First-principles data

| crystal | space group | system | method | remark | result |
|---|---|---|---|---|---|
| cristobalite-type BPO4 | I-4 | -0.8% biaxial strain in the (001) plane | GGA-PBEsol | - | energy relative to the unstrained cell 0.610 meV/atom; mean in-plane stress, positive in tension -0.665 GPa |
| tetragonal zirconium oxysulfide | - | -3% strain applied along the [110] axis | PET-OMAD-S (machine-learned potential) | - | energy relative to the unstrained cell 10.29 meV/atom; uniaxial stress, positive in tension -8.530 GPa |
| PtNi5 | No. 65 | -1% strain applied along the [001] axis | MEAM (force field) | - | energy relative to the unstrained cell 0.443 meV/atom; uniaxial stress, positive in tension -1.232 GPa |
| ordered In0.5Al0.5Sb | No. 156 | biaxially strained by -0.5% in the (0001) plane | PET-OMAD-S (machine-learned potential) | - | energy relative to the unstrained cell 0.462 meV/atom; mean in-plane stress, positive in tension -0.468 GPa |
| Sn3S5Se | P3m1 | -1.5% biaxial strain in the (0001) plane | PET-OMat-S+D3(BJ) (machine-learned potential) | - | energy relative to the unstrained cell 4.616 meV/atom; mean in-plane stress, positive in tension -2.215 GPa |
| cubic perovskite strontium cobaltite | - | +2% biaxial strain parallel to (111), zero out-of-plane strain | SevenNet-l3i5 (machine-learned potential) | - | energy relative to the unstrained cell 7.990 meV/atom; mean in-plane stress, positive in tension 5.545 GPa |
| ordered Ge0.625Sn0.375 | No. 156 | -3.6% strain applied along the [0001] axis | GFN1-xTB (tight binding) | - | energy relative to the unstrained cell 10.53 meV/atom; uniaxial stress, positive in tension -3.442 GPa |
| In4N3As | No. 38 | biaxially strained by +1% in the (010) plane | GFN1-xTB (tight binding) | - | energy relative to the unstrained cell 1.109 meV/atom; mean in-plane stress, positive in tension 0.915 GPa |
| In2Ga3P3As2 | Cm | -1.5% biaxial strain in the (100) plane | GGA-PBE | - | energy relative to the unstrained cell 4.693 meV/atom; mean in-plane stress, positive in tension -2.038 GPa |
| ordered In0.75Al0.25Sb | No. 6 | -2% strain applied along the [100] axis | GGA-PBE | - | energy relative to the unstrained cell 2.199 meV/atom; uniaxial stress, positive in tension -1.044 GPa |
| HfZr2Nb2N5 | No. 71 | +3% biaxial strain parallel to (001), zero out-of-plane strain | PET-OMat-S (machine-learned potential) | - | energy relative to the unstrained cell 35.66 meV/atom; mean in-plane stress, positive in tension 15.49 GPa |
| Ga5P2As2Sb | No. 119 | biaxially strained by +2.4% in the (001) plane | PET-OMAD-S (machine-learned potential) | - | energy relative to the unstrained cell 7.894 meV/atom; mean in-plane stress, positive in tension 2.201 GPa |
| ordered InP0.5As0.5 | No. 160 | +3% biaxial strain parallel to (0001), zero out-of-plane strain | PET-OMat-S (machine-learned potential) | - | energy relative to the unstrained cell 19.15 meV/atom; mean in-plane stress, positive in tension 3.366 GPa |
| Hf3Se5Te | - | sheet, +1.2% in-plane biaxial strain | GGA-PBE | - | energy relative to the unstrained cell 2.631 meV/atom; mean in-plane stress, positive in tension 0.883 N/m |
| silver selenide (Ag2Se) | No. 225 | biaxially strained by +2.4% in the (001) plane | GGA-PBE | - | energy relative to the unstrained cell 0.955 meV/atom; mean in-plane stress, positive in tension 0.449 GPa |
| ordered Sn0.75Si0.25 | No. 156 | -3% biaxial strain parallel to (0001), zero out-of-plane strain | SevenNet-0 (machine-learned potential) | - | energy relative to the unstrained cell 19.05 meV/atom; mean in-plane stress, positive in tension -3.436 GPa |
| V2TaMoP4 | P-6m2 | -3% biaxial strain in the (0001) plane, other dimensions held | GGA-PBE | doubtful | energy relative to the unstrained cell 33.45 meV/atom |
| ordered Ge0.75Si0.25 | No. 156 | +2.4% strain applied along the [1-100] axis | GGA-PBE | - | energy relative to the unstrained cell 4.943 meV/atom; uniaxial stress, positive in tension 2.939 GPa |
| L12 LuAl3 | No. 221 | biaxially strained by -1% in the (001) plane | PET-OMAD-S (machine-learned potential) | - | energy relative to the unstrained cell 1.883 meV/atom; mean in-plane stress, positive in tension -1.756 GPa |
| Ga4P2AsSb | No. 82 | +1.6% biaxial strain parallel to (110), zero out-of-plane strain | GFN1-xTB (tight binding) | - | energy relative to the unstrained cell 5.573 meV/atom; mean in-plane stress, positive in tension 2.212 GPa |
| WMoSe2Te2 | No. 156 | -0.8% strain applied along the [1-100] axis | MACE-MPA-0+D3(BJ) (machine-learned potential) | - | energy relative to the unstrained cell 0.588 meV/atom; uniaxial stress, positive in tension -1.040 GPa |
| ordered SnS0.5Se1.5 | No. 164 | biaxially strained by +3% in the (0001) plane | PBE+D3(BJ) | - | energy relative to the unstrained cell 14.96 meV/atom; mean in-plane stress, positive in tension 3.076 GPa |
| Na2TaNbO6 | No. 146 | biaxially strained by +3% in the (0001) plane | r²SCAN | - | energy relative to the unstrained cell 16.96 meV/atom; mean in-plane stress, positive in tension 7.102 GPa |
| Mn5O8 | No. 12 | -1.2% strain applied along the [010] axis | GGA-PBEsol | doubtful: this method may have relaxed the cell to another structure than the given one | energy relative to the unstrained cell 1.321 meV/atom; uniaxial stress, positive in tension -3.325 GPa |